Computed values

PBE+U predicts that CdVF5 (space group Cmcm) has a net magnetic moment μ of 0.29 μ_B/atom.
rVV10 gives Cd3 Mg1 S6 Sn2 (space group P4mm, #99) a ΔEf of -0.49 eV/atom.
MS2 gives B8 Mn1 W1 (space group P2/m, #10) a computed bandgap energy of 0.00 eV.
MACE-MPA-0 (machine-learned potential) gives a two-dimensional (2D) nanosheet of Mo1 O8 V2 (uniaxial Δa/a0 = +1%, with a the shortest lattice vector) a ΔE vs. the undeformed cell of 0.637 meV/atom and an in-plane uniaxial stress (+ tensile, − compressive) of 0.692 N/m.
DFT-LDA predicts that tantalum mononitride (space group P6₃/mmc, #194) (fixed MoN cell) (remark: doubtful) has an average Fermi velocity of 4.947 10⁵ m/s.
GGA-PBE gives ordered Cs₀.₅Rb₀.₅Cl (space group R-3m, #166) a density ρ of 2.939 g cm⁻³, a mean distance to the closest neighbouring atom of 3.413 angstrom, a unit-cell parameter a of 4.865 angstrom, a c-axis length of 23.91 angstrom and an average distance from the Cl site to its 6 nearest neighbors of 3.445 angstrom.
r²SCAN+D3(BJ) predicts that silver aluminum oxide (space group P4/mmm, #123) (fixed AgGaO₂ cell) has a mean distance to the closest neighbouring atom of 2.054 angstrom and an average distance from the Al site to its 4 nearest neighbors of 1.875 angstrom.
PBE+D3 gives ordered In₀.₅Ga₀.₅S (space group P6₃mc, #186) an average electron effective mass of 0.16 mₑ.
rigid-ion Morse (force field) predicts that CoNi3O4 (space group P2/m) (-0.75% uniaxial strain along [100]) has a ΔE vs. the undeformed cell of 0.463 meV/atom and an applied uniaxial stress (σ > 0 for tension) of -2.126 GPa.
GGA-PBE gives a sheet of WMoS4 a conduction band minimum below the vacuum level of 4.18 eV.
GGA-PBEsol predicts that Br1 Cl1 Cs1 I1 Sn1 (space group P4/mmm, #123) has a computed smallest valence-to-conduction band gap at the same k-point of 0.167 eV.
PBE0@PBE predicts that cubic tungstic oxide (ε_[111] = -3%, uniaxial) has a computed bandgap energy of 2.76 eV. Experiment gives unstrained WO3 (phase not stated) a band gap of 2.8 eV (orthorhombic).
GGA-PBE predicts that ordered CuCl₀.₂₅I₀.₇₅ (space group Cm, #8) (P = 0.5 GPa) has an average volume per atom of 26.1 Å3/atom.
r²SCAN predicts that Ir1 Si1 V1 (space group F-43m, #216) has a ΔEf of -0.75 eV/atom.
rev-vdW-DF2 gives ordered W₀.₂₅Mo₀.₇₅Te₂ (space group Pmm2, #25) ((010) biaxial strain, ε = +1.6%) a unit-cell parameter a of 3.591 angstrom, a unit cell dimension b of 13.95 angstrom, a c-axis length of 6.222 angstrom, a density ρ of 7.948 g cm⁻³, a mean distance to the closest neighbouring atom of 2.743 angstrom and a shortest Te–X distance (X in the first shell) of 2.742 angstrom.
GGA-PBEsol predicts that O6 Sn1 Sr2 Ti1 (space group Fm-3m, #225) (P = 3 GPa) has a computed smallest valence-to-conduction band gap at the same k-point of 3.129 eV.